tetragonal Cr$_7$Ir in No. 123, on the lattice of Co7Ir / r²SCAN (remark: doubtful: it relaxed to a cell whose proportions differ from the given one's by over 8%) / density of electronic states g(E) within roughly 0.2 eV on either side of the Fermi level: 1.133 states/eV per atom
Ba4Rh2AuZn in P-6m2 / TM / density of electronic states g(E) within roughly 0.2 eV on either side of the Fermi level: 0.854 states/eV per atom
tetragonal Mn$_2$IrCo$_2$PtAl$_2$ in No. 115 / WC / density of electronic states g(E) within roughly 0.2 eV on either side of the Fermi level: 0.360 states/eV per atom / spin polarisation in the vicinity of the Fermi level: 92.58 % / maximum local spin moment: 3.161 Bohr magnetons
cubic V$_3$GaC in No. 221, on the lattice of Ti3GaC / r²SCAN / density of electronic states g(E) within roughly 0.2 eV on either side of the Fermi level: 0.727 states/eV per atom / spin polarisation in the vicinity of the Fermi level: 39.46 % / G$_H$: 93.24 GPa / polycrystalline Young's modulus (Hill): 204.9 GPa / elastic constant C$_{11}$: 244.0 GPa / elastic constant C$_{12}$: 5.77 GPa
trigonal NiAgAu$_2$In$_2$ in No. 156 / rMS-RPBEl / density of electronic states g(E) within roughly 0.2 eV on either side of the Fermi level: 0.293 states/eV per atom
cubic tricopper silicide in No. 225, on the lattice of Fe3Si / HSE06 / density of electronic states g(E) within roughly 0.2 eV on either side of the Fermi level: 0.179 states/eV per atom / mean carrier speed at the Fermi energy: 13.58 10⁵ m/s / G$_H$: 35.54 GPa / polycrystalline Young's modulus (Hill): 98.99 GPa / elastic constant C$_{11}$: 158.9 GPa / elastic constant C$_{12}$: 151.0 GPa
Mo in Fd-3m / BEEF-vdW / density of electronic states g(E) within roughly 0.2 eV on either side of the Fermi level: 1.480 states/eV per atom
monoclinic HfPt$_2$Se$_4$Te$_2$ in No. 8, -1% biaxial strain in the (001) plane / LDA / density of electronic states g(E) within roughly 0.2 eV on either side of the Fermi level: 0.217 states/eV per atom
Fe4CoPt3 in P4/mmm, on the lattice of Fe4CoNi3 / PBEsol / density of electronic states g(E) within roughly 0.2 eV on either side of the Fermi level: 1.096 states/eV per atom / spin polarisation in the vicinity of the Fermi level: 32.64 % / maximum local spin moment: 2.359 Bohr magnetons
cubic VSi in No. 198 / HISS / density of electronic states g(E) within roughly 0.2 eV on either side of the Fermi level: 0.288 states/eV per atom
Pt2Al3 in P-3m1, +1.2% uniaxial strain along [0001] / PBEsol / density of electronic states g(E) within roughly 0.2 eV on either side of the Fermi level: 0.171 states/eV per atom / elastic strain energy: 1.768 meV per atom / longitudinal stress in uniaxial tension (+) or compression (−): 2.979 GPa
orthorhombic PdAg in No. 59 / MS1 (remark: doubtful: the average over energy may be far from the value at the Fermi level itself, and can even change the other way) / density of electronic states g(E) within roughly 0.2 eV on either side of the Fermi level: 0.665 states/eV per atom